formula & space group & theory & result \\
\hline
trigonal AuBi$_{2}$Rh & P$\bar{3}$m1, No. 164 & r2SCAN & CIELAB lightness L* 84; a* coordinate in CIELAB color space -1; colour coordinate b* 4; C* value in CIELAB color space 4 \\
tetragonal Cl$_{4}$PbZn & I4$_{1}$/amd, No. 141 & r2SCAN+rVV10 & formation enthalpy -1.4 eV/atom \\